Calculations on the tin niobium germanide SnNbGe2 (No. 26) with HSE yield a bulk elastic modulus of 112 GPa.
Calculations on Fe2Ni2Ga intermetallic (No. 166) with GGA-PBEsol yield a bulk elastic modulus of 192 GPa.
With GGA-PBEsol, we obtain for Ti3ZnAl2 intermetallic (No. 65) a bulk elastic modulus of 120 GPa.
Calculations on RhPt5 intermetallic (No. 65) with GGA-PBEsol yield a bulk elastic modulus of 289 GPa.
With PET-OMAD-S (machine-learned potential), we obtain for CuHg2InTe4 (I-42m) a bulk elastic modulus of 44 GPa.
With GGA-PBEsol, we obtain for CdZn3Te2Se2 (No. 25) a bulk elastic modulus of 54 GPa.
With r²SCAN, we obtain for TiNi3Al2 intermetallic (No. 123) a bulk elastic modulus of 174 GPa.
Calculations on Rb4SSe (No. 123) with GGA-PBEsol yield a bulk elastic modulus of 16 GPa.
With HSE, we obtain for the lanthanum ruthenium germanide La2RuGe (No. 38) a bulk elastic modulus of 64 GPa.
Calculations on In4Al2AsP5 (No. 156) with PET-MAD-S 1.6 (machine-learned potential) yield a bulk elastic modulus of 68 GPa.
Calculations on Ba2Cd2Au4LiZn (No. 21) with PET-MAD-S 1.6 (machine-learned potential) yield a bulk elastic modulus of 54 GPa.
Calculations on Zr2PtS4Se2 (No. 156) with MACE-MPA-0+D3(BJ) (machine-learned potential) yield a bulk elastic modulus of 40 GPa.
Calculations on the scandium indium gallium nitride ScInGaN3 (No. 156) with GGA-PBEsol yield a bulk elastic modulus of 203 GPa.
With GGA-PBEsol, we obtain for Zr4BiAs3Se4 (No. 8) a bulk elastic modulus of 97 GPa.
Calculations on BaB2GeO6 (No. 148) with GGA-PBEsol yield a bulk elastic modulus of 119 GPa.
Calculations on MgIrZn intermetallic (No. 74) with GGA-PBEsol yield a bulk elastic modulus of 142 GPa.
Calculations on InGa2BSb4 (No. 160) with GGA-PBEsol yield a bulk elastic modulus of 55 GPa.
With HSE, we obtain for ZrNbZn intermetallic (No. 107) a bulk elastic modulus of 111 GPa.
With GGA-PBEsol, we obtain for ZnInGaSe4 (I-4) a bulk elastic modulus of 39 GPa.
Calculations on Ni3CuPt2 intermetallic (No. 12) with SevenNet-0 (machine-learned potential) yield a bulk elastic modulus of 209 GPa.
With PET-OMat-S (machine-learned potential), we obtain for TaRhPtZn (I-4m2) a bulk elastic modulus of 215 GPa.
Calculations on Cu2GaBTe3Se (No. 1) with GGA-PBEsol yield a bulk elastic modulus of 69 GPa.
Calculations on the calcium zirconium boride CaZrB4 (No. 191) with PET-OMat-S (machine-learned potential) yield a bulk elastic modulus of 166 GPa.
Calculations on AgInGa intermetallic (No. 46) with PET-OMAD-S (machine-learned potential) yield a bulk elastic modulus of 66 GPa.